Simulation summary

- BiSSbTe₂, Sn incorporated on the Bi sublattice in a sheet, 1 in 4: GGA-PBEsol (remark: doubtful: it includes the strain energy of another functional's geometry) energy of substitution 0.41 eV
- ordered ZnS₀.₅Se₀.₅ in No. 186, Cl incorporated on the S sublattice, 1 in 8: GGA-PBE energy of substitution 1.34 eV
- ordered AlTa₀.₅Nb₀.₅O₄ in No. 8, Cd incorporated on the Al sublattice (site 1 of 2), 1 in 6: r2SCAN+D3(BJ)-ATM (remark: doubtful: it includes the strain energy of another functional's geometry) energy of substitution 7.98 eV
- Mg₂O₄Pt in No. 74, Sb incorporated on the Mg sublattice (4-fold site), 1 in 8: GGA-PBE (remark: doubtful: it includes the strain energy of another functional's geometry) energy of substitution 4.89 eV
- LuO₇ScSi₂ in No. 5, P incorporated on the O sublattice (site 3 of 4), 1 in 21: GGA-PBE (remark: doubtful: it includes the strain energy of another functional's geometry) energy of substitution 6.82 eV
- ordered In₀.₅Al₀.₅Sb in No. 160, Si incorporated on the Sb sublattice (next to 3 Al and 1 In), 1 in 14: PET-OMAD-S (machine-learned potential) energy of substitution 0.95 eV
- ordered Ge₁.₅Sn₁.₅N₄ in No. 5, Sb incorporated on the Ge sublattice (site 1 of 2), 1 in 6: GGA-PBEsol energy of substitution 2.47 eV
- ordered Ta₀.₅Nb₀.₅C in No. 187, Ru incorporated on the Ta sublattice (site 1 of 2), 1 in 9: r²SCAN energy of substitution 2.43 eV
- In2GaAl2P5 in Cm, S substituting for P (site 3 of 5), 1 in 15: DFT-LDA (remark: doubtful: it includes the strain energy of another functional's geometry) energy of substitution 0.10 eV
- nisbite (nickel diantimonide), Pb incorporated on the Sb sublattice, 1 in 16: revPBE (remark: doubtful: it includes the strain energy of another functional's geometry) energy of substitution 0.39 eV
- CaMgNi₄ in No. 216, Ag incorporated on the Mg sublattice, 1 in 4: MACE-MPA-0 (machine-learned potential) energy of substitution 0.64 eV
- SnGeC2 in P3m1, Ga substituting for Ge (site 2 of 2), 1 in 8: vdW-DF-cx (remark: doubtful: it includes the strain energy of another functional's geometry) energy of substitution 0.52 eV